When MoHCp(CO)3 adsorbed on Mo(110) is calculated with rev-vdW-DF2 (remark: this method missed its lab check; some starts fell apart, so it may be short-lived), the adsorption energy (negative values indicate binding) is -5.47 eV and the formation energy (reference phases: Mo(s), CH₄(g), H₂O(g), H₂(g)) is 5.91 eV. We ran r2SCAN meta-GGA on a Ga atom (neighbours O at 1.83, 1.85, 1.94 and 2.15 Å; H at 1.67 Å; nearest metal Ga at 2.90 Å; 1.64 Å from the defect) at an O vacancy holding two H (charge 0; as two H on metals; the missing O was bonded to 4 Ga; nearest metals Ga at 1.6 Å, Ga at 2.1 Å, Ga at 2.3 Å, Ga at 2.3 Å and Ga at 3.2 Å) in a-In-Ga-O (cation ratio In:Ga = 1:2) (remark: such values missed their lab check; a learned potential made the glass) and found that its ⁷¹Ga quadrupolar coupling constant C_Q is -23.6 MHz and its asymmetry parameter of the nuclear quadrupole interaction is 0.35.